OH-terminated amorphous Al₂O₃ (7.2 OH nm⁻²), reaction [C2H5S]* + Mo(CO)6 → [C2H5S]Mo(CO)5* + CO at a full inhibitor layer of ethanethiol (bound by EtSH + OH* → C2H5S* + H2O; 4.5 per nm²), surface cell area 1.11 nm²
functional: r²SCAN+rVV10
remark: one patch of a glass that a learned potential made; the slab has a lower form
Bader charge of the reacting S atom at the transition state: -0.78 e
Bader charge of the reacting Mo atom at the transition state: 1.43 e
Bader charge of the reacting C atom at the transition state: 1.12 e

pristine W(110), reaction PhSH → S* + C6H5* + H* (in which further bonds part too; PhSH = benzenethiol), surface cell area 1.13 nm²
functional: r²SCAN+rVV10
Bader charge of the reacting S atom at the transition state: -0.37 e
Bader charge of the reacting C atom at the transition state: -0.29 e

bare TiN(100), reaction [C4H9S]* + Mo(MeCp)(CO)2(NO) → [C4H9S]Mo(MeCp)(CO)(NO)* + CO (Mo(MeCp)(CO)2(NO) = dicarbonyl(methylcyclopentadienyl)(nitrosyl)molybdenum) at a full inhibitor layer of butanethiol (bound by BuSH → C4H9S* + ½ H2; 5.6 per nm²), less one molecule per cell,, 1.78 nm² cell
functional: r²SCAN+rVV10
remark: an unconfirmed saddle; other bonds change too; the reference layer relaxed to a lower form
Bader charge of the reacting S atom at the transition state: -0.56 e
Bader charge of the reacting Mo atom at the transition state: 1.64 e
Bader charge of the reacting C atom at the transition state: 0.96 e

pristine Mo(110), reaction MeSH → SMe* + H* (by S-H scission; MeSH = methanethiol), surface cell area 1.12 nm²
functional: r²SCAN+rVV10
Bader charge of the reacting S atom at the transition state: -0.34 e
Bader charge of the reacting H atom at the transition state: -0.06 e

bare Cu(111), reaction [C6H5S]* + RuO4 → [C6H5S]ORuO3* at a full inhibitor layer of benzenethiol (bound by PhSH → C6H5S* + ½ H2; 5.4 per nm²), less one molecule per cell,, 1.48 nm² cell
functional: r²SCAN+rVV10
Bader charge of the reacting S atom at the transition state: -0.07 e
Bader charge of the reacting O atom at the transition state: -0.81 e

OH-terminated amorphous Ta₂O₅ (4.7 OH nm⁻²), reaction [C4H9S]* + Ru(tmm)(CO)3 → [C4H9S]Ru(tmm)(CO)2* + CO (Ru(tmm)(CO)3 = tricarbonyl(trimethylenemethane)ruthenium) at a full inhibitor layer of butanethiol (bound by BuSH + OH* → C4H9S* + H2O; 3.1 per nm²), less one molecule per cell,, surface cell area 1.27 nm²
functional: r²SCAN+rVV10
remark: an unconfirmed saddle; one patch of a glass that a learned potential made; the slab has a lower form
Bader charge of the reacting S atom at the transition state: -0.50 e
Bader charge of the reacting Ru atom at the transition state: 0.88 e
Bader charge of the reacting C atom at the transition state: 1.14 e

Ru(0001) surface covered by a quarter monolayer of oxygen on hcp sites in a (2×2) pattern, reaction BuSH → SBu* + H* (by S-H scission, on the surface's metal atoms; BuSH = butanethiol), surface cell area 1.01 nm²
functional: r²SCAN+rVV10
Bader charge of the reacting S atom at the transition state: -0.19 e
Bader charge of the reacting H atom at the transition state: -0.02 e

OH-terminated amorphous HfO₂ (6.7 OH nm⁻²), reaction [C2H5S]* + HfCp(NMe2)3 → NMe2* + [C2H5S]Hf(C5H5)(NMe2)2 (HfCp(NMe2)3 = (cyclopentadienyl)tris(dimethylamido)hafnium) at a full inhibitor layer of ethanethiol (bound by EtSH + OH* → C2H5S* + H2O; 3.3 per nm²), surface cell area 1.19 nm²
functional: r²SCAN+rVV10
remark: an unconfirmed saddle; one patch of a glass that a learned potential made
Bader charge of the reacting S atom at the transition state: -0.67 e
Bader charge of the reacting N atom at the transition state: -1.23 e

Cu₂O(100) with 5.6 bridging OH per 100 Å² (model for the native oxide on copper), reaction C4H9S* + H2O → BuSH + OH* at a full inhibitor layer of butanethiol (bound by BuSH + OH* → C4H9S* + H2O; 5.6 per nm²), surface cell area 1.43 nm²
functional: r²SCAN+rVV10
Bader charge of the reacting S atom at the transition state: -0.32 e
Bader charge of the reacting O atom at the transition state: -1.16 e
Bader charge of the reacting H atom at the transition state: 0.32 e